Calculated properties

## Zr4NiS8 (100) surface (#12), film thickness 8.4 Å
hybrid DFT (HSE06) results
computed VBM–CBM gap: 0.00 eV

## Fe3Co2Ni (P3m1), (11-20) surface, 6.1 Å film
HISS results
remark: not the ground state
computed VBM–CBM gap: 0.00 eV

## Pd4Sn (Fdd2)
PBEsol+DMFT results
computed VBM–CBM gap: 0.00 eV

## MoCo2Si3 (#160)
DFT (r2SCAN) results
computed VBM–CBM gap: 0.35 eV